First-principles data

formula & space group & system & method & result \\
\hline
WMo (010) & Cmmm & thickness t = 11.1 Å & GGA-PBE & density of states within about 0.2 eV of the Fermi energy 0.746 states/eV per atom \\
K3SbTe4 & I-43m & As dopant on a Te site, 1 in every 16 substituted & B3LYP & net spin magnetic moment per cell 2.984 μ_B; largest local spin magnetic moment μ_spin 0.563 μ_B \\